First-principles data

r2SCAN+rVV10 gives anatase TiO₂ co-doped with 1 B substituting for Ti and 1 interstitial H per 16 formula units (lowest in energy of the arrangements tried, cell shape and volume relaxed, space group P1) (remark: not checked against measurements) an avg. bond distance for Ti of 1.942 angstrom, a length of the shortest bond to any titanium atom of 1.799 angstrom, an effective coordination number of Ti of 5.9, a maximum displacement d_max of Ti from its ideal site of 0.13 angstrom, an avg. bond distance for B of 1.377 angstrom and a length of the shortest bond to any boron atom of 1.363 angstrom.
r2SCAN+rVV10 gives TiO₂ in the rutile structure with Ti partially replaced by La and P (1 and 1, respectively, in 16 formula units) (lowest in energy of the arrangements tried, cell shape and volume relaxed, space group P1) (remark: not checked against measurements; the rutile cell is partly reconstructed; the rutile cell can't hold a distortion that may lower it) an avg. bond distance for Ti of 1.933 angstrom, a length of the shortest bond to any titanium atom of 1.733 angstrom, an effective coordination number of Ti of 5.3, a maximum displacement d_max of Ti from its ideal site of 0.26 angstrom, an avg. bond distance for P of 1.542 angstrom and a length of the shortest bond to any phosphorus atom of 1.535 angstrom.